* molybdenum in Im-3m, no. 229, uniaxial tension along [111] superimposed on a constant hydrostatic tensile stress of 2 GPa, other stress components relaxed, stress and strain relative to the hydrostatic state: r2SCAN (remark: past the first instability in r2SCAN) volume change (at 22.5% tensile strain) 8.5 %, volume change (at 25% tensile strain) 9.3 %, volume change (at 27.5% tensile strain) 9.8 %
* tungsten in Im-3m, no. 229, tensile loading in the [110] direction, uniaxial stress state: r2SCAN volume change (at 15% tensile strain) 7.9 %, volume change (at 17.5% tensile strain) 9.6 %, volume change (at 20% tensile strain) 11.3 %
* cobalt disilicide in Fm-3m, no. 225, CaF2-type, under uniaxial tensile stress along [100]: r2SCAN (remark: run without spin, though a magnetic state lies lower at the highest stress; past the first instability in r2SCAN) volume change (at 30% tensile strain) 10.7 %, volume change (at 32.5% tensile strain) 12.2 %, volume change (at 35% tensile strain) 13.5 %, volume change (at 37.5% tensile strain) 15.0 %, volume change (at 40% tensile strain) 16.4 %, volume change (at 42.5% tensile strain) 17.9 %
* silicon carbide in P6_3mc, no. 186, 4H, compression ∥ [0001], uniaxial stress condition: r2SCAN volume change (at 21.5% compressive strain) -13.7 %, volume change (at 22% compressive strain) -13.8 %
* hafnia in P2_1/c, no. 14, baddeleyite form, lattice parameters a < b < c, monoclinic angle β = 100°, under (101)[010] shear stress only: r2SCAN volume change (at 1.4% shear strain) 0.0 %, volume change (at 3.5% shear strain) 0.1 %, volume change (at 7% shear strain) 0.6 %, volume change (at 10.5% shear strain) 1.2 %, volume change (at 14% shear strain) 2.0 %, volume change (at 15.8% shear strain) 2.5 %
* C in Fd-3m, under a constant hydrostatic pressure of 8 GPa, in tension along [111], other stresses relaxed, stress and strain counted from the hydrostatic state: r2SCAN volume change (at 13.2% tensile strain) 12.0 %, volume change (at 13.8% tensile strain) 12.4 %, volume change (at 14.4% tensile strain) 13.0 %, volume change (at 15% tensile strain) 13.4 %
* PtAl2 in Fm-3m, fluorite-type structure, in tension along [100], other stresses relaxed: r2SCAN (remark: past the first instability in r2SCAN) volume change (at 10% tensile strain) 2.0 %, volume change (at 12.5% tensile strain) 2.3 %, volume change (at 15% tensile strain) 2.8 %, volume change (at 17.5% tensile strain) 3.2 %, volume change (at 20% tensile strain) 3.7 %, volume change (at 22.5% tensile strain) 4.4 %
* GeTe in R3m, polar rhombohedral structure, in tension along [10-10], other stresses relaxed: r2SCAN (remark: past the peak, where the crystal may have given way) volume change (at 2.5% tensile strain) 0.4 %
* Ge in Fd-3m, under a constant hydrostatic pressure of 8 GPa, in tension along [100], other stresses relaxed, stress and strain counted from the hydrostatic state: r2SCAN volume change (at 1% tensile strain) 0.3 %, volume change (at 2.5% tensile strain) 0.9 %, volume change (at 5% tensile strain) 1.9 %, volume change (at 7.5% tensile strain) 3.0 %, volume change (at 10% tensile strain) 4.2 %, volume change (at 12.5% tensile strain) 5.4 %
* nickel monoaluminide in Pm-3m, no. 221, tensile loading in the [211] direction, uniaxial stress state: r2SCAN volume change (at 1% tensile strain) 0.4 %, volume change (at 2.5% tensile strain) 1.0 %, volume change (at 5% tensile strain) 2.0 %, volume change (at 7.5% tensile strain) 2.8 %, volume change (at 10% tensile strain) 3.5 %, volume change (at 12.5% tensile strain) 4.1 %
* tantalum mononitride in P-6m2, no. 187, structure type WC, uniaxial strain ⊥ (0001), laterally clamped: r2SCAN (remark: past the first instability in r2SCAN) volume change (at 33% tensile strain) 33.0 %, volume change (at 36% tensile strain) 36.0 %, volume change (at 39% tensile strain) 39.0 %
* silicon in Fd-3m, no. 227, periodically ordered alloy containing 1 Ge_Si per 8 Si lattice sites, P-43m Si7Ge cell, zero net charge, [111] tensile loading, transverse and shear stresses relaxed: r2SCAN volume change (at 1% tensile strain) 0.7 %, volume change (at 2.5% tensile strain) 1.7 %, volume change (at 5% tensile strain) 3.5 %, volume change (at 7.5% tensile strain) 5.4 %, volume change (at 10% tensile strain) 7.4 %, volume change (at 12.5% tensile strain) 9.5 %
* gallium(III) arsenide in F-43m, no. 216, periodically ordered alloy containing 1 Mg_Ga per 8 Ga lattice sites, F-43m Ga7MgAs8 cell, zero net charge, [111] tensile loading, transverse and shear stresses relaxed: r2SCAN volume change (at 1% tensile strain) 0.5 %, volume change (at 2.5% tensile strain) 1.2 %, volume change (at 5% tensile strain) 2.5 %, volume change (at 7.5% tensile strain) 4.1 %, volume change (at 10% tensile strain) 5.8 %, volume change (at 12.5% tensile strain) 7.7 %
* silicon nitride in P6_3/m, no. 176, β-Si3N4 type, under purely uniaxial compressive stress along [10-10]: r2SCAN volume change (at 12% compressive strain) -6.0 %, volume change (at 13% compressive strain) -6.7 %, volume change (at 14% compressive strain) -7.3 %
* titanium disilicide in Fddd, no. 70, C54 cell with b < a < c, fully relaxed shear deformation in the (001)[110] slip system: r2SCAN volume change (at 21% shear strain) 0.6 %, volume change (at 23.6% shear strain) 0.9 %, volume change (at 24.5% shear strain) 1.0 %, volume change (at 25.4% shear strain) 1.1 %, volume change (at 26.2% shear strain) 1.3 %, volume change (at 28% shear strain) 1.6 %
* aluminum nitride in P6_3mc, no. 186, periodically ordered alloy containing 1 Sc_Al per 4 Al lattice sites, WZ, Al3ScN4 cell, P3m1, net charge 0, full Sc (0001) planes, pure shear on the (10-10)[-12-10] slip system, other σij relaxed: r2SCAN volume change (at 21% shear strain) -2.1 %, volume change (at 22.8% shear strain) -2.6 %, volume change (at 24.5% shear strain) -3.2 %
* copper in Fm-3m, no. 225, uniaxial tension along [111] superimposed on a constant hydrostatic tensile stress of 2 GPa, other stress components relaxed, stress and strain relative to the hydrostatic state: r2SCAN (remark: past the first instability in r2SCAN) volume change (at 12.5% tensile strain) 7.9 %, volume change (at 15% tensile strain) 9.7 %, volume change (at 15.6% tensile strain) 10.1 %, volume change (at 16.2% tensile strain) 10.6 %, volume change (at 17.5% tensile strain) 11.5 %, volume change (at 20% tensile strain) 13.4 %
* calcium fluoride in Fm-3m, no. 225, CaF2-type, under uniaxial tensile stress along [111]: r2SCAN (remark: past the first instability in r2SCAN) volume change (at 12.5% tensile strain) 5.0 %, volume change (at 15% tensile strain) 6.2 %, volume change (at 17.5% tensile strain) 7.5 %, volume change (at 20% tensile strain) 8.9 %
* gallium(III) nitride in P6_3mc, no. 186, periodically ordered alloy containing 1 Cd_Ga per 8 Ga lattice sites, wurtzite, charge-neutral Ga7CdN8 supercell, space group P3m1, (10-10)[-12-10] shear, other stress components relaxed: r2SCAN (remark: run without spin, though a magnetic state lies lower at the highest stress) volume change (at 21% shear strain) -1.3 %, volume change (at 24.5% shear strain) -2.0 %, volume change (at 28% shear strain) -2.8 %
* Al2O3 in R-3c, corundum-type structure, in tension along [10-10], other stresses relaxed: r2SCAN volume change (at 1% tensile strain) 0.5 %, volume change (at 2.5% tensile strain) 1.3 %, volume change (at 5% tensile strain) 2.7 %, volume change (at 7.5% tensile strain) 4.1 %, volume change (at 8.8% tensile strain) 4.8 %, volume change (at 10% tensile strain) 5.5 %
* STO in Pm-3m, no. 221, cubic perovskite structure, in tension along [100], other stresses relaxed: r2SCAN (remark: in r2SCAN the structure is unstable, or nearly so, even before it's strained) volume change (at 15% tensile strain) 9.1 %, volume change (at 17.5% tensile strain) 10.8 %, volume change (at 20% tensile strain) 12.5 %, volume change (at 22.5% tensile strain) 14.3 %, volume change (at 25% tensile strain) 16.1 %, volume change (at 27.5% tensile strain) 18.0 %
* indium(III) phosphide in F-43m, no. 216, sheared along [11-2] on (111), cell otherwise free to relax: r2SCAN volume change (at 1.4% shear strain) 0.0 %, volume change (at 3.5% shear strain) -0.1 %, volume change (at 7% shear strain) -0.2 %, volume change (at 10.5% shear strain) -0.4 %, volume change (at 14% shear strain) -0.6 %, volume change (at 17.5% shear strain) -1.0 %
* iridium in Fm-3m, no. 225, [100] tensile test at a constant confining pressure of 8 GPa, other stresses relaxed, stress and strain measured from the hydrostatically compressed state: r2SCAN (remark: past the first instability in r2SCAN) volume change (at 27.5% tensile strain) 13.5 %, volume change (at 30% tensile strain) 14.9 %, volume change (at 32.5% tensile strain) 16.2 %
* Fe in Im-3m, in tension along [111], other stresses relaxed: PBEsol volume change (at 1% tensile strain) 0.5 %, volume change (at 2.5% tensile strain) 1.2 %, volume change (at 5% tensile strain) 2.4 %, volume change (at 7.5% tensile strain) 3.7 %, volume change (at 10% tensile strain) 4.9 %, volume change (at 12.5% tensile strain) 6.3 %